Formula & Symmetry & System & Theory & Result \\
\hline
tantalum diboride (TaB2) & P6/mmm, no. 191 & interstitial In (In_{i}) diffusion & DFT (r2SCAN) & magnetic moment of In (in the lowest state) 0 μB; relaxation volume (in the lowest state) 31.2 Å³; shortest In-B distance (in the lowest state) 2.10 Å; shortest In-Ta distance (in the lowest state) 2.65 Å \\
cobalt metal (Co) & Fm-3m, no. 225 & solute element In at the (111)-oriented free surface, unreconstructed stepped (332) surface, 11.3 Å wide terraces, close-packed B steps with triangular microfacets, one first-layer Co at the terrace center replaced by In every 7.3 Å parallel to the step & RPBE on rescaled PBEsol geometries & magnetic moment of In 0.1 μB \\